{"formula": "Ge(111), with one H on each top Ge atom", "case": "etch step (*Ge)3GeH + HBr(g) → (*Ge)3GeBr + H2(g) (HBr replacing H), 1.25 nm² cell", "xc": "HSE06-D3(BJ)//r²SCAN+rVV10 with a ωB97M-V cluster correction", "remark": "not checked against measurements", "pre-reaction adsorption energy (negative = favorable) [eV]": -0.14, "energy of reaction for infinitely separated reactants and products [eV]": -0.91, "reaction energy before product desorption (relative to isolated reactants) [eV]": -0.95, "E_des of the gaseous product [eV]": 0.05}
{"formula": "Si(111), with one Cl on each top Si atom", "case": "etch step (*Si)3SiCl + HF(g) → (*Si)3SiF + HCl(g) (HF replacing Cl), 1.15 nm² cell", "xc": "r²SCAN+rVV10", "remark": "not checked against measurements", "pre-reaction adsorption energy (negative = favorable) [eV]": -0.17, "energy of reaction for infinitely separated reactants and products [eV]": -0.18, "reaction energy before product desorption (relative to isolated reactants) [eV]": -0.38, "E_des of the gaseous product [eV]": 0.20}
{"formula": "Si(110) surface with its remaining dangling bonds terminated by H", "case": "reaction Si2H6(g) → SiH3* + SiH3* (dissociative adsorption; SiH3 goes to the Ge atom and SiH3 to the Si atom) at two bonded surface atoms (bare Si and bare Ge), slab model with a 1.25 nm² lateral cell", "xc": "r²SCAN+rVV10", "remark": "not checked against measurements", "adsorption energy prior to reaction, negative for binding [eV]": -0.47, "product energy referenced to the separated reactants [eV]": -2.27}
{"formula": "otherwise H-covered 4H-SiC(11-20)", "case": "reaction SiH3Cl(g) → SiH3* + Cl* (dissociative adsorption; SiH3 goes to the C atom and Cl to the Si atom) at two bonded surface atoms (bare Si and bare C), slab model with a 1.07 nm² lateral cell", "xc": "r²SCAN+rVV10", "remark": "not checked against measurements", "adsorption energy prior to reaction, negative for binding [eV]": -0.59, "product energy referenced to the separated reactants [eV]": -2.66}
{"formula": "clean monoclinic HfO2(-111) surface", "case": "etch step HF(g) → F (on 1 Hf) + H (on 1 O) (HF splitting its H-F bond, starting over Hf and O), periodic surface cell, 1.31 nm² in area", "xc": "HSE06-D3(BJ)//r²SCAN+rVV10", "remark": "not checked against measurements", "pre-reaction adsorption energy, negative for a bound state [eV]": -0.28, "energy of reaction, separated reactants to product [eV]": -2.11}
{"formula": "β-ZrF4 (100) surface", "case": "ligand transfer F* + Si(CH3)4 → CH3* + SiF(CH3)3, which hands CH3 to a top Zr atom (originally bonded to 6 F), periodic surface cell, 1.54 nm² in area", "xc": "HSE06-D3(BJ)//r²SCAN+rVV10", "remark": "not checked against measurements", "pre-reaction adsorption energy, negative for a bound state [eV]": -0.53, "reaction energy at infinite separation of both reactants and products [eV]": 0.71, "ΔE from separated reactants to adsorbed products, prior to desorption [eV]": -0.24, "energy to desorb the gaseous product [eV]": 0.95}
{"formula": "amorphous SiO2 surface bearing 4.1 OH groups per nm²", "case": "reaction O-H* + SiMe3(NEt2) → O-SiMe2(NEt2)* + CH4 (first ligand exchange), slab model with a 1.45 nm² lateral cell", "xc": "ωB97M-V//r²SCAN+rVV10 with a CCSD(T) cluster correction", "remark": "not checked against measurements; one patch of a glass that a learned potential made", "adsorption energy prior to reaction, negative for binding [eV]": -1.06, "E_rxn (separated products vs. separated reactants) [eV]": -1.83, "energy of the adsorbed products relative to the separated reactants, before desorption [eV]": -2.03, "desorption energy of the volatile product [eV]": 0.20}
{"formula": "(2×2)-O/Ru(0001) with 1/4 ML of O at hcp sites", "case": "reaction RuCp2 → Ru(C5H5)* + C5H5* (dissociative adsorption), slab model with a 1.01 nm² lateral cell", "xc": "r²SCAN+rVV10", "remark": "not checked against measurements", "adsorption energy prior to reaction, negative for binding [eV]": -1.10, "product energy referenced to the separated reactants [eV]": -1.01, "reaction energy at the most stable site found, from separated reactants to product [eV]": -2.25}
{"formula": "pristine amorphous Al2O3 surface", "case": "ligand transfer O* + SO2Cl2 → O-SO2Cl* + Cl*, which hands Cl to a top Al atom (originally bonded to 3 O), periodic surface cell, 1.11 nm² in area", "xc": "rev-vdW-DF2//r²SCAN+rVV10", "remark": "not checked against measurements; one patch of a glass that a learned potential made", "pre-reaction adsorption energy, negative for a bound state [eV]": -0.75, "energy of reaction, separated reactants to product [eV]": -2.31, "reaction energy from the separated reactants to the product, at the best site found [eV]": -2.39}
{"formula": "hydroxylated monoclinic ZrO2(-111) with 4.5 bridging OH/nm²", "case": "reaction O-H* + Ti(NMe2)4 → O-Ti(NMe2)3* + HNMe2 (first ligand exchange), slab model with a 1.33 nm² lateral cell", "xc": "ωB97M-V//r²SCAN+rVV10", "remark": "not checked against measurements", "adsorption energy prior to reaction, negative for binding [eV]": -1.82, "E_rxn (separated products vs. separated reactants) [eV]": -1.69, "ΔE_rxn from the separated reactants to the separated products, at the most favourable site found [eV]": -3.12, "energy of the adsorbed products relative to the separated reactants, before desorption [eV]": -1.83, "desorption energy of the volatile product [eV]": 0.13}
{"formula": "clean Ge(001)-(2×1)", "case": "reaction PH3(g) → PH2* + H* (dissociative adsorption; PH2 goes to the Ge atom and H to the Sn atom) at the two atoms of one dimer (bare Ge and bare Sn), slab model with a 2.56 nm² lateral cell", "xc": "r²SCAN+rVV10", "remark": "not checked against measurements", "adsorption energy prior to reaction, negative for binding [eV]": -1.10, "product energy referenced to the separated reactants [eV]": -1.20}
{"formula": "β-Si3N4(0001) terminated with 6.0 NH2 and 6.0 NH groups per nm²", "case": "reaction Hf-N-H* + SiH2Cl2 → Hf-N-SiH2Cl* + HCl (next cycle's ligand exchange; following N-H* + HfCl4 → N-HfCl3* + HCl and then N-HfCl3* + NH3 → N-HfCl2(NH2)* + HCl and then N-HfCl2(NH2)* + NH3 → N-HfCl(NH2)2* + HCl and then N-HfCl(NH2)2* + NH3 → N-Hf(NH2)3* + HCl; the grafted Hf is bonded to one N and two NH2 of the surface), slab model with a 1.50 nm² lateral cell", "xc": "rev-vdW-DF2//r²SCAN+rVV10", "remark": "not checked against measurements", "adsorption energy prior to reaction, negative for binding [eV]": -1.65, "ΔE_rxn from the separated reactants to the separated products, at the most favourable site found [eV]": -0.34}
{"formula": "hydroxylated wurtzite ZnO(0001), with 5.6 bridging OH per nm²", "case": "reaction O-H* + SiMe3(NMe2) → O-SiMe3* + HNMe2 (first ligand exchange), 1.08 nm² cell", "xc": "r²SCAN+rVV10", "remark": "not checked against measurements; a more strongly bound state lies off this path; the polar slab has an unscreened field", "adsorption energy prior to reaction, negative for binding [eV]": -0.80}